{"compound": "α-GaN", "system": "pair made of Sc on the Ga site and Ca on the Ga site, charge +1, spin 1, about Cs symmetry, nucleus: Ga with 4 N at 1.93 to 1.95 Å, 4.66 Å from the atom with the most spin, mean of 2 alike", "method": "HSE06", "remark": "the isotropic part lacks core polarization", "gallium-69 hyperfine parameter along the principal axis of weakest coupling [MHz]": -2.31, "gallium-69 hyperfine parameter along the principal axis of second-strongest coupling [MHz]": -7.14, "gallium-69 hyperfine parameter along the principal axis of strongest coupling [MHz]": -7.28}